We ran r2SCAN + SOC on rhombohedral NaTl2AsCl6 (space group R-3) and found that its valence spin splitting is 0.00 meV, its valence spin splitting coefficient α is 0.00 eV Å, its conduction spin splitting is 0.00 meV and its conduction spin splitting coefficient α is 0.00 eV Å.
We ran r2SCAN meta-GGA on tetragonal CaRuIrAs2 (space group I-4m2) and found that its unscreened plasma energy of free electrons is 3.92 eV, its lowest plasmon is 19.41 eV, its sunlight absorbed by an opaque piece is 50 %, its daylight through a 10 nm film is 31 %, its width of hyperbolic range is 0.00 eV and its mean interband ε2 from 800 to 2500 nm is 18.
When cubic MgMnNiRh (space group F-43m) is calculated with r2SCAN meta-GGA, the mean Bader charge (Mg) is 1.59 e, the mean Bader charge (Mn) is 0.58 e, the mean Bader charge (Ni) is -0.71 e and the mean Bader charge (Rh) is -1.46 e.
We ran r2SCAN meta-GGA on monoclinic Pd8InSb2 (space group C2/m) and found that its colour CIELAB (L*) is 81, its colour CIELAB (a*) is 0.00, its colour CIELAB (b*) is 4 and its colour CIELAB (C*) is 4.
When tetragonal FePt5Cu4 (space group P4/mmm) is calculated with r2SCAN meta-GGA, the formation energy is -0.21 eV/atom.
When triclinic C14H26CoO6 (space group P-1) is calculated with r2SCAN+rVV10, the Curie Weiss temperature is -0.69 K.
We ran r2SCAN meta-GGA on TiNbPt6 (space group P4/mmm) and found that its states at the Fermi level per eV per atom of its element (Ti 3d) is 1.87, its states at the Fermi level per eV per atom of its element (Nb 4d) is 1.94 and its states at the Fermi level per eV per atom of its element (Pt 5d) is 0.29.
When monoclinic Ru(HF2)F3 (space group C2/c) is calculated with r2SCAN+rVV10, the nearest neighbours (H–F) is 1.14 Å and the nearest neighbours (Ru–F) is 1.84 Å.
We ran r2SCAN meta-GGA on cubic MgPt6Sb (space group Fm-3m) and found that its permittivity at 633 nm (ε1) is 12 and its permittivity at 633 nm (ε2) is 27.
We ran r2SCAN meta-GGA on trigonal FeRhIr (space group P3m1) and found that its shear modulus is 112 GPa, its Young's modulus is 292 GPa, its Poisson ratio is 0.31, its density is 14.4 g/cm³, its hydrostatic bulk modulus is 252 GPa and its universal anisotropy index is 1.0.
We ran r2SCAN meta-GGA on monoclinic K6H2ClF3 (space group C2/m) and found that its electron mass (along b) is 0.73 m_e, its electron mass (at 11° from the normal to the ab plane) is 0.85 m_e and its electron mass (at 11° from a) is 1.3 m_e.
We ran r2SCAN+U on Ba3Fe2O7 (space group I4/mmm) and found that its site moments (Fe) is 3.52 μB.